Task: estimate the DFT-r2SCAN result for Li2CaIr2 in I4/mmm.
Answer: total magnetic moment per atom 0.29 μB per atom

Task: estimate the DFT-r2SCAN result for Th3C2As in P-3m1.
Answer: E$_{form}$ -0.82 eV per atom

Task: estimate the DFT-r2SCAN result for Ti$_{3}$NbAu$_{2}$C$_{2}$ in P3m1.
Answer: total magnetic moment per atom 0.00 μB per atom

Q: What does DFT-r2SCAN give for Cs$_{2}$RbAlF$_{6}$ in Fm-3m?
A: The E$_{form}$ is -3.44 eV per atom.

Q: What does DFT-r2SCAN give for CsAgF$_{6}$ in R-3?
A: The optical dielectric constant calculated with r2SCAN is 2.69.

Task: estimate the r2SCAN+rVV10 result for HgTlSb in P6$_{3}$/mmc.
Answer: E$_{form}$ 0.02 eV per atom

As measured, AgGaS2 (I-42d) has a density of 4.58 g/cm³.
Q: What does r2SCAN+rVV10 give for tetragonal silver gallium disulfide?
A: The density is 4.73 g/cm3, the signed distance to the hull of all other phases (positive above) is -61 meV per atom and the atomisation energy per atom is 3.71 eV per atom.

Q: What does DFT-r2SCAN give for CaCd(SeCN)$_{4}$ in P-1?
A: The E$_{form}$ is -0.08 eV per atom.